HSE06 gives the point defect Mo_i in B20 RuSi a distance from the Mo atom to its nearest neighbour, Si (charge +3) of 2.25 Å and a distance from the Mo atom to its nearest neighbour, Si (charge +2) of 2.27 Å.